We ran DFT (r2SCAN) on B on Ga's site next to interstitial N in wurtzite GaN in P63mc (charge -1, Cs symmetry, local vibrational mode: the 5th highest of 10) (remark: may lie within the host's longitudinal optical band) and found that its ¹¹B→¹⁰B isotope shift of the harmonic frequency for the defect's B atom is 3.4 cm-1 and its harmonic wavenumber shift Δν for ¹⁵N-for-¹⁴N substitution at the defect's nitrogen atom is -1.8 cm-1.

We ran RPBE//r²SCAN+rVV10 on the etch step (*Ge)GeH3 + *Ge-H → *Ge + *Ge + GeH4(g) (GeH4 leaving, with a neighbour's H; once the site has reacted with 2 H2) on Ge(111) surface with each topmost Ge atom bonded to one H atom (lateral cell size: 1.25 nm²) (remark: not checked against measurements; may include the relief of strain in an etched pit) and found that its ΔE to the adsorbed products, before desorption is 0.05 eV.

When H_i in a-InGaSnZnO (In:Ga:Sn:Zn = 2:1:1:2) is calculated with r²SCAN + transition-state theory (remark: a learned potential made the glass; the activation energy is too high, to judge by measurements on In-Ga-Zn oxides), the σ(E_a) of the defect diffusivity across samples, q = +1, T = 100–400 °C is 0.19 eV.

We ran PBEsol on r²SCAN+rVV10 geometries on an isolated slab with 6 metal-atom layers built from bulk antipolar Pbca Hf₀.₅Zr₀.₅O₂ in the (100) orientation (indices defined for lattice constants 10.0, 5.2, 5.1 Å, hafnium and zirconium occupying alternate planes, double-sided adsorption with 1 NH₃ per side in a 27 Å² cell) (remark: not checked against measurements; sensitive to the arrangement of H) and found that its absolute difference in E_vac between the top and bottom surfaces is 0.01 eV.

We ran PBEsol ΔSCF on r²SCAN+rVV10 geometries on an N atom (bonded to 2 H and C, and to Al of the surface) of intact adsorbed EtNH2 on clean NiAl(110) slab (surface concentration Γ = 1.08 nm⁻²) (remark: not checked against measurements) and found that its core-level N 1s binding-energy shift (relative to N bonded to 2 H and C in gaseous EtNH2, after adding the adsorbate-free surface's work function) is 0.13 eV.

When the complex formed by S at the O position and the Cu interstitial in monoclinic hafnium oxide in P2₁/c (charge -1, on the O site with 3 Hf at 2.04 to 2.14 Å, atom: Cu with 3 O at 1.97 to 2.42 Å, 1 S at 2.49 Å and 5 Hf at 2.63 to 2.84 Å, part of the defect) is calculated with HSE06 ΔSCF on r²SCAN geometries (remark: such values missed their lab check, which had only other elements), the Cu 2p core-level shift with respect to Cu_Hf in the -3 charge state is 2.63 eV.

We ran PBEsol on rescaled r²SCAN geometries on cleavage fracture on a (0001) plane decorated with Mn_Ru substitutional defects in ruthenium (Ru) in P6₃/mmc (Mn coverage 3.95 atoms nm⁻² or 1 per 4 primitive 1×1 cells, no net cell charge, cleavage through a 2.13 Å interlayer gap) (remark: not checked against measurements) and found that its relaxed work of separation W_sep (both surfaces combined) is 6.06 J/m^2.

We ran r²SCAN+rVV10 on the band of the twist of CH2 bonded to two Mo and O (one mode per cell) at the reacting site after the step OMe* → H2C=O* + H* (earlier: OMe is adsorbed alone) on clean Mo(110) (slab model with a cell area of 1.1 nm²) (remark: not checked against measurements; the product may have lower forms) and found that its I_IR per cell (E ⊥ surface) is 0.1 km/mol.

When MoF₅I + HI → MoF₄I₂ + HF (gas-phase protonolysis) is calculated with ωB97X-D3(BJ), the Δ‡S at 298 K and 1 bar (singlet PES, referenced to separated reactants) is -145.3 J/(mol K) and the ZPVE term in the enthalpy barrier for the singlet channel with respect to infinitely separated reactants is 1.2 kJ/mol.

When the etch step (*Si)Ge(OH)3 + H(g) → *Si• + GeH(OH)3(g) (H• breaking the last Ge-Si back bond, from the Ge side) on Si(111) surface with each topmost Si atom bonded to one H atom (lateral cell size: 1.15 nm²) is calculated with r²SCAN+rVV10 (remark: this method missed its lab check on barriers; for an etchant aimed at that atom, though a free one may go elsewhere; no saddle was found; semilocal DFT tends to lower or remove radicals' barriers), the E_a from the start of the path is 0.00 eV and the effective barrier (largest energy rise from an earlier to a later state along the pathway, including desorption) is 0.31 eV.

We ran LAK on r²SCAN geometries on an O atom (bonded to 3 Ga; 2.83 Å from the defect) at an O vacancy with one H 2.5 Å away (charge -1; as H on metal; the missing O was bonded to 1 In and 2 Zn; the metals nearest to the vacant site are Zn at 1.2 Å, In at 1.9 Å, Zn at 2.8 Å, Ga at 3.1 Å and Ga at 3.4 Å) in reduced-density amorphous InGaZnO₄ (ρ = 5.24 g cm⁻³) (remark: such values missed their lab check; a learned potential made the glass; metals trap two of the electrons, and in HSE06 such forms are almost never as stable as charge +1) and found that its oxygen-17 quadrupolar coupling C_Q is 4.96 MHz.

We ran DFT (r2SCAN) on N vacancy close to the GaN(0001)/Al₂SiO₅ interface (4.1 Å into the GaN from interface 1, the Ga face, (0001), of GaN against Al2SiO5, total charge +1, reaction: the N vacancy + H2 → 2 H on its cations) (remark: one path at one site in one model; the H2 is bound to the site; more than one step, with one saddle converged; not checked against measurements) and found that its activation energy of the reverse reaction is 1.81 eV.

When the reaction Cu(hfac)2* + H* → Cu(hfac)* + Hhfac* on Cu(111) (Hhfac: hexafluoroacetylacetone (enol), hfac: hexafluoroacetylacetonate) is calculated with RPBE//rev-vdW-DF2 (remark: this method puts whole depositions too far uphill), the reaction energy E_rxn, non-interacting separate adsorbates is -0.54 eV.

When an O atom (bonded to 1 Ga and 2 Zn; 2.83 Å from the defect) at an O vacancy with one H 2.1 Å away (charge +1; as H on metal; the missing O was bonded to 3 Ga; the metals nearest to the vacant site are Ga at 1.9 Å, Ga at 2.2 Å, Ga at 2.4 Å, Zn at 2.6 Å and Zn at 2.7 Å) in amorphous gallium-zinc oxide (1:2 Ga:Zn) is calculated with DFT (r2SCAN) (remark: not checked against measurements; a learned potential made the glass; without the cell's charged background, about 0.2 eV higher per unit of positive charge; with the core hole its sign may differ), the O 1s binding energy shift without final-state effects, relative to the O average in the defect-free film is -0.23 eV and the initial-state oxygen 1s core-electron binding energy minus that of the same atom without the defect is 0.47 eV.

We ran optB88-vdW//rev-vdW-DF2 on SiH₃N(CH₃)₂* → SiH₂N(CH₃)₂* + H* on Cl-precovered, Si-terminated tetragonal WSi₂(112) (8.0 Cl/nm²) (periodic surface cell of 1.24 square nanometres) (remark: the same calculation in rev-vdW-DF2 missed its lab check on clean surfaces' barriers; the layer has a lower arrangement that the search missed; the surface itself rearranges; may include a further rebuilding of the surface) and found that its TS energy vs. gas-phase reactant is 1.08 eV.

When an intermediate of the gas-phase ligand exchange Co(acac)2 + SiH2I2 → Co(acac)I + SiH2IOC(CH3)(CHC(CH3)(O)) (quartet, with both the old and the new bonds; acac: acetylacetonate) is calculated with ωB97X-D3(BJ), the distance between the Si and O atoms that become bonded in the reaction is 1.97 Å and the Mayer bond index of the Si-O bond that the reaction creates is 0.48.